{"compound": "am-In2O3", "system": "In atom (bonded to 5 O at 2.02 to 2.19 Å), non-defective cell, melt-quench realization 4", "method": "r2SCAN with semicore states", "remark": "such values missed their lab check, which had only other elements; a learned potential made the glass; the sign means little, as η is near 1", "quadrupole coupling constant C_Q of ¹¹⁵In [MHz]": 196}
{"compound": "amorphous InGaZnO4 of low density (4.75 g/cm³)", "system": "In atom (bonded to 5 O and 1 H; to 6 O without the defect; 1.91 Å from the defect) at an O vacancy holding one H (charge +1; as H on metal; the missing O was bonded to 1 In and 3 Zn; nearest metals Zn at 1.9 Å, In at 1.9 Å, Zn at 2.0 Å, Zn at 3.1 Å and Zn at 3.2 Å)", "method": "LAK on r2SCAN geometries", "remark": "such values missed their lab check, which had only other elements; a learned potential made the glass", "quadrupole coupling constant C_Q of ¹¹⁵In [MHz]": -120}
{"compound": "amorphous indium gallium zinc oxide with an atomic ratio of In:Ga:Zn = 2:1:2", "system": "In atom (with a share of the trapped electrons; neighbours O at 2.16, 2.26, 2.28, 2.34 and 2.65 Å; nearest metal Ga at 2.59 Å; 4.85 Å from the defect) at interstitial H (charge -1; as a hydroxyl; nearest metals Zn at 2.3 Å, Ga at 2.5 Å, Ga at 2.5 Å, Zn at 2.6 Å and Zn at 2.8 Å)", "method": "LAK on r2SCAN geometries", "remark": "such values missed their lab check, which had only other elements; a learned potential made the glass; metals trap two of the electrons, and in HSE06 such forms are almost never as stable as charge +1; the sign means little, as η is near 1", "quadrupole coupling constant C_Q of ¹¹⁵In [MHz]": 276, "η (EFG)": 0.96}
{"compound": "amorphous indium gallium zinc oxide with an atomic ratio of In:Ga:Zn = 2:1:1", "system": "In atom (bonded to 5 O; 3.83 Å from the defect) at an O vacancy holding one H (charge +1; as H on metal; the missing O was bonded to 1 In, 1 Ga and 1 Zn; nearest metals Ga at 1.7 Å, Zn at 2.1 Å, In at 2.1 Å, In at 3.6 Å and In at 3.8 Å)", "method": "LAK on r2SCAN geometries", "remark": "such values missed their lab check, which had only other elements; a learned potential made the glass", "quadrupole coupling constant C_Q of ¹¹⁵In [MHz]": -232}
{"compound": "amorphous In-Zn-O with In:Zn = 1:1", "system": "In atom (with a share of the trapped electrons; neighbours O at 2.12, 2.15, 2.20 and 2.33 Å; nearest metal In at 2.95 Å; 5.94 Å from the defect) at interstitial H (charge -1; as a hydroxyl; nearest metals Zn at 2.2 Å, Zn at 2.4 Å, In at 2.6 Å, In at 2.6 Å and In at 2.7 Å)", "method": "r²SCAN", "remark": "such values missed their lab check, which had only other elements; a learned potential made the glass; metals trap two of the electrons, and in HSE06 such forms are almost never as stable as charge +1; includes a lasting rearrangement of the glass", "quadrupole coupling constant C_Q of ¹¹⁵In [MHz]": -98, "η (EFG)": 0.51}
{"compound": "amorphous In-Zn oxide (In:Zn = 5:1)", "system": "In atom (bonded to 6 O; 3.24 Å from the defect) at interstitial H (charge -1; as H on metal; nearest metals In at 1.9 Å, In at 1.9 Å, In at 2.1 Å, In at 3.0 Å and In at 3.2 Å)", "method": "r²SCAN", "remark": "such values missed their lab check, which had only other elements; a learned potential made the glass; usually not the lowest form at this charge; the sign means little, as η is near 1", "quadrupole coupling constant C_Q of ¹¹⁵In [MHz]": -188, "η (EFG)": 0.98}
{"compound": "amorphous In-Zn-O with In:Zn = 2:1", "system": "In atom (bonded to 5 O; 2.52 Å from the defect) at interstitial H (charge -1; as a hydroxyl; nearest metals In at 2.3 Å, Zn at 2.3 Å, In at 2.4 Å, In at 2.5 Å and In at 2.9 Å)", "method": "HSE06 on r2SCAN geometries", "remark": "such values missed their lab check, which had only other elements; a learned potential made the glass; it may ionize in a larger cell; metals trap two of the electrons, and in HSE06 such forms are almost never as stable as charge +1; includes a lasting rearrangement of the glass", "quadrupole coupling constant C_Q of ¹¹⁵In [MHz]": -213}
{"compound": "amorphous indium gallium zinc oxide with an atomic ratio of In:Ga:Zn = 2:2:1", "system": "In atom (bonded to 6 O at 2.04 to 2.50 Å), non-defective cell, melt-quench realization 8", "method": "LAK on r2SCAN geometries", "remark": "such values missed their lab check, which had only other elements; a learned potential made the glass", "quadrupole coupling constant C_Q of ¹¹⁵In [MHz]": -289}
{"compound": "amorphous indium gallium zinc oxide with an atomic ratio of In:Ga:Zn = 4:2:3", "system": "In atom (bonded to 5 O at 2.06 to 2.61 Å), non-defective cell, melt-quench realization 2", "method": "HSE06 on r2SCAN geometries", "remark": "such values missed their lab check, which had only other elements; a learned potential made the glass; the sign means little, as η is near 1", "quadrupole coupling constant C_Q of ¹¹⁵In [MHz]": -148}
{"compound": "amorphous indium gallium zinc oxide with an atomic ratio of In:Ga:Zn = 5:1:3", "system": "In atom (bonded to 6 O; 3.99 Å from the defect) at an O vacancy holding one H (charge +1; as H on metal; the missing O was bonded to 2 In, 1 Ga and 1 Zn; nearest metals In at 2.0 Å, In at 2.2 Å, Zn at 2.5 Å, Ga at 2.8 Å and Zn at 3.6 Å)", "method": "r²SCAN", "remark": "such values missed their lab check, which had only other elements; a learned potential made the glass; the structure isn't a minimum in HSE06", "quadrupole coupling constant C_Q of ¹¹⁵In [MHz]": -174, "η (EFG)": 0.89}
{"compound": "amorphous In-Ga oxide (In:Ga = 1:1)", "system": "In atom (bonded to 7 O; to 6 O without the defect; 3.18 Å from the defect) at interstitial H (charge +1; as a hydroxyl; nearest metals In at 2.7 Å, In at 2.7 Å, In at 2.9 Å, Ga at 2.9 Å and In at 3.0 Å)", "method": "LAK on r2SCAN geometries", "remark": "such values missed their lab check, which had only other elements; a learned potential made the glass", "quadrupole coupling constant C_Q of ¹¹⁵In [MHz]": -186}
{"compound": "amorphous In-Ga-Zn oxide (In:Ga:Zn = 10:1:1)", "system": "In atom (bonded to 7 O at 2.07 to 2.50 Å), defect-free, quenched sample 3", "method": "LAK on r2SCAN geometries", "remark": "such values missed their lab check, which had only other elements; a learned potential made the glass", "quadrupole coupling constant C_Q of ¹¹⁵In [MHz]": -235}
{"compound": "amorphous In-Zn oxide (In:Zn = 1:2)", "system": "In atom (bonded to 5 O and 1 H; to 5 O without the defect; 2.20 Å from the defect) at interstitial H (charge -1; as H on metal; nearest metals Zn at 1.5 Å, In at 2.2 Å, Zn at 2.5 Å, In at 2.6 Å and Zn at 2.8 Å)", "method": "HSE06 on r2SCAN geometries", "remark": "such values missed their lab check, which had only other elements; a learned potential made the glass; usually not the lowest form at this charge; includes a lasting rearrangement of the glass", "quadrupole coupling constant C_Q of ¹¹⁵In [MHz]": 147}
{"compound": "amorphous In-Zn oxide (In:Zn = 1:3)", "system": "In atom (bonded to 5 O at 2.06 to 2.29 Å), defect-free, quenched sample 3", "method": "r2SCAN with semicore states", "remark": "such values missed their lab check, which had only other elements; a learned potential made the glass", "quadrupole coupling constant C_Q of ¹¹⁵In [MHz]": -205}
{"compound": "amorphous indium gallium zinc oxide with an atomic ratio of In:Ga:Zn = 3:1:1", "system": "In atom (bonded to 5 O; 3.47 Å from the defect) at an O vacancy (charge +2; the missing O was bonded to 2 In and 2 Zn; nearest metals Zn at 2.2 Å, In at 2.4 Å, In at 2.5 Å, Zn at 2.7 Å and Ga at 3.4 Å)", "method": "r²SCAN", "remark": "such values missed their lab check, which had only other elements; a learned potential made the glass", "quadrupole coupling constant C_Q of ¹¹⁵In [MHz]": 208, "η (EFG)": 0.60}
{"compound": "amorphous In-Ga-Zn oxide (In:Ga:Zn = 3:1:2)", "system": "In atom (bonded to 5 O at 2.09 to 2.19 Å), defect-free, quenched sample 3", "method": "r²SCAN", "remark": "such values missed their lab check, which had only other elements; a learned potential made the glass; the sign means little, as η is near 1", "quadrupole coupling constant C_Q of ¹¹⁵In [MHz]": 222, "η (EFG)": 0.92}